[DFT (LDA)] InTlSr2BrCl5 (space group P1, no. 1) (remark: doubtful: it includes the strain energy of another functional's geometry): enthalpy of mixing ΔH_mix from the R3 end members Sr2TlInBr6 and Sr2TlInCl6 = 0.450 meV atom⁻¹